{"compound": "pristine AlN(10-10)", "system": "surface Al atom (bonded to 3 N, and to B of the adsorbate; level with the adsorbate-free surface's top heavy atom) beside reacted B2H6 (rearranged), coverage = 1.08/nm2", "method": "r²SCAN ΔSCF on r²SCAN+rVV10 geometries", "remark": "its lab check passed, but had no case like this; its calibration, in a metal, may not carry over; other products may be lower", "core-level Al 2p3/2 binding energy (from the vacuum level of the adsorbate-free surface, calibrated to one measured line) [eV]": 78.95}